Calculated properties

Crystal & Space group & System & Method & Remark & Result \\
\hline
diamond cubic Si & Fd-3m & N on Si's site next to Te on Si's site, charge +1 & r2SCAN & such values missed their lab check; one k-point can split like atoms by about 0.3 eV; the frozen core may make Si's shifts 10 to 20% too large & initial-state Si 2p binding-energy shift from the perfect crystal (mean over 3 atoms 2.5 Å from the defect's centre) 1.10 eV; initial-state Si 2p binding-energy shift from the perfect crystal (mean over 3 atoms 3.5 Å from the defect's centre) 0.81 eV; initial-state Si 2p binding-energy shift from the perfect crystal (mean over 6 atoms 3.8 Å from the defect's centre) 0.40 eV; initial-state Si 2p binding-energy shift from the perfect crystal (mean over 3 atoms 4.6 Å from the defect's centre) 0.07 eV \\
α-quartz silicon dioxide & - & aluminum–carbon complex (AlSi–CSi), in the q = -1 charge state & r2SCAN & such values missed their lab check & initial-state Si 2p binding-energy shift from the perfect crystal (one atom 3.8 Å from the defect's centre, the higher in value of 2 sorts there) -0.52 eV; initial-state O 1s binding-energy shift from the perfect crystal (one atom 4.3 Å from the defect's centre) -0.56 eV; initial-state Si 2p binding-energy shift from the perfect crystal (one atom 4.4 Å from the defect's centre) -1.18 eV \\
beta-silicon nitride & - & oxygen–oxygen complex (ON–ON), charge state 0, at the N site coordinated by 3 Si at 1.73–1.74 Å & r2SCAN & such values missed their lab check; the frozen core may make Si's shifts 10 to 20% too large & initial-state Si 2p binding-energy shift from the perfect crystal (one atom 1.8 Å from the defect's centre) 0.24 eV; initial-state Si 2p binding-energy shift from the perfect crystal (one atom 1.9 Å from the defect's centre) -0.50 eV; initial-state Si 2p binding-energy shift from the perfect crystal (one atom 2.4 Å from the defect's centre) 0.09 eV; initial-state Si 2p binding-energy shift from the perfect crystal (one atom 2.7 Å from the defect's centre) 0.05 eV; initial-state Si 2p binding-energy shift from the perfect crystal (one atom 3.5 Å from the defect's centre) 0.05 eV; initial-state Si 2p binding-energy shift from the perfect crystal (one atom 3.8 Å from the defect's centre) -0.80 eV \\
4H-silicon carbide & - & arsenic–nitrogen complex (AsSi–NC), polytype 4H, defect charge 0, positions: Si (4-fold C coordination, 1.88-1.89 Å) and C (4-fold Si coordination, 1.88-1.90 Å) & r2SCAN & such values missed their lab check; the frozen core may make Si's shifts 10 to 20% too large & initial-state Si 2p binding-energy shift from the perfect crystal (mean over 2 atoms 2.2 Å from the defect's centre) 0.24 eV; initial-state Si 2p binding-energy shift from the perfect crystal (one atom 2.3 Å from the defect's centre) 0.06 eV; initial-state Si 2p binding-energy shift from the perfect crystal (mean over 2 atoms 3.3 Å from the defect's centre) 0.06 eV; initial-state Si 2p binding-energy shift from the perfect crystal (mean over 2 atoms 4.2 Å from the defect's centre) -0.04 eV \\